Simulation summary

crystal, symmetry, system, lab value, method, calculated bandgap energy [eV]
rhombohedral In₃GaS₆, "R3, rhombohedral", -, -, SCAN, 0.61
monoclinic Sn₃GeSe₄, "Pm, monoclinic", "(001) biaxial strain, ε = -1%", -, optB88-vdW, 0.61
WV3SeTe7, Pm, -1% biaxial strain in the (001) plane, -, rev-vdW-DF2, 0.00
orthorhombic GaAlSb₂, "Ima2, orthorhombic", -, -, HSE06@PBE, 1.10
tetragonal CrCoAs, "P4/nmm, tetragonal", "(001) biaxial strain, ε = +1.5%", -, PBEsol, 0.00
hexagonal LiBaBi, "P6̄2m, hexagonal", uniaxial strain ∥ [0001]: +2%, -, HSE06@PBE, 1.12
monoclinic LiAg₃Cl₄, "C2/m, monoclinic", with the lattice vectors of LiAg₃Br₄, -, PBE+rVV10L, 1.40
monoclinic TaSbO₅, "Pm, monoclinic", "(100) biaxial strain, ε = -0.8%", -, HSE06@PBE, 3.43
Pb2ZrSnO6, Amm2, -, -, r2SCAN, 2.96
hexagonal Sc₄GeAlC₂, "P6̄m2, hexagonal", -, -, r2SCAN, 0.00
SiO2, P6422, "+1.5% uniaxial strain along [1-100], other dimensions held", unstrained SiO2 (phase not stated): band gap = 9.0 eV (300 K), PBEsol, 5.45
Ga6P4SbAs, Cm, -, -, r2SCAN, 1.18
w-boron nitride, "P6₃mc, hexagonal", -, "BN (h-BN, P63/mmc): band gap = 5.9 eV (approximate)", PBE0, 7.26
monoclinic Cd₂ZnTe₃, "Cm, monoclinic", uniaxial strain ∥ [001]: -0.5%, -, HSE06@PBE, 1.31
trigonal VHfTaSe₆, "P3m1, trigonal", "(0001) biaxial strain, ε = +1.5%", -, optB88-vdW, 0.00
rhombohedral Al₂PAs, "R3m, rhombohedral", "(0001) biaxial strain, ε = -3%", -, HSE06, 1.70